| compound | system | theory | distance between the tellurium and chlorine atoms [Å] | distance between the tellurium and sulfur atoms [Å] | bond angle ∠(Cl–Te–S) [deg] |
|---|---|---|---|---|---|
| gaseous TeCl(SH) | name: chloro(sulfanyl)tellurium | ωB97X-D3(BJ) | 2.331 | 2.331 | 100 |